First-principles data

compound  system  functional  remark  core-level C 1s binding-energy shift (relative to C bonded to 3 H and C in gaseous Hf(NEtMe)4) [eV]  initial-state part of the C 1s shift (relative to C bonded to 3 H and C in gaseous Hf(NEtMe)4) [eV]  final-state (screening) part of the C 1s shift (relative to C bonded to 3 H and C in gaseous Hf(NEtMe)4) [eV]
OH-terminated m-ZrO2(001) (7.5 bridging OH nm⁻²)  C atom (in C6H16HfN2; bonded to 3 H and C; C-C 1.52 Å) of the adsorbed product of the step O-H* + O-Hf(NEtMe)3* → (O)2Hf(NEtMe)2* + HNEtMe (earlier: Hf(NEtMe)4 binds at O-H and loses NEtMe as HNEtMe), θ = 0.93 nm⁻²  r2SCAN ΔSCF on r2SCAN+rVV10 geometries  not checked against measurements; the product may have lower forms  0.01  0.86  -0.85